Simulation summary

crystal, space group, case, functional, avg. NN distance r_NN [angstrom], separation of the film's two opposite outermost atomic planes [angstrom], shortest nearest-neighbor distance [angstrom]
TiSiGe, Fdd2, "(010) surface, 6.5 Å film", r2SCAN, 2.595, 4.558, 2.569
Hf3Rh2PdGaAl2, Amm2, "(010) surface, 12.4 Å film", r2SCAN, 2.628, 10.78, 2.539
Ga2Pd5Ba, "Immm, #71", "(100) face, slab thickness = 9.9 Å", r2SCAN, 2.572, 8.609, 2.376
PdSrAs, "P63/mmc, #194", "(11-20) face, slab thickness = 6.4 Å", PBEsol, 2.664, 4.285, 2.394